When Ge4 Si4 Ta1 Ti2 V1 [C222] is calculated with DFT-PBEsol, the calculated Eg is 0.00 eV.
We ran DFT-r2SCAN on N6 Ti5 V1 (100) [C2/m] (6.3 Å thick) and found that its calculated Eg is 0.00 eV.
When Br2 P1 Rb1 Ti1 [P-6m2] is calculated with DFT-PBE, the calculated Eg is 0.00 eV.
We ran HSE06@PBE on As2 Ga3 Sb1 (010) [Imm2] (18.6 Å thick) and found that its calculated Eg is 1.14 eV.
When Cu4OSe [P-43m] is calculated with DFT-HSE06, the calculated Eg is 2.53 eV.
When wurtzite GaAs (11-20) [P63mc] (6.0 Å thick) is calculated with HSE06@PBE, the calculated Eg is 1.43 eV. When bulk GaAs (zincblende, F-43m) is measured, the band gap is 1.4 eV.
We ran HSE06@PBE on Al1 In1 P2 (010) [Pmc21] (6.9 Å thick) (remark: doubtful: the step to a band edge, which was taken from another method's bands, may not hold here) and found that its calculated Eg is 2.29 eV. In experiments on Al0.5In0.5P (alloy, F-43m), the smallest direct gap is 2.61 eV (film, 6e+17 carriers per cm³, p-type cladding layer in laser structure, photoreflectance).
We ran DFT-HSE06 on the (110) surface of zinc-blende CuCl [F-43m] (9.4 Å film) and found that its calculated Eg is 2.74 eV. As measured, bulk CuCl (F-43m) has a band gap of 3.31 eV.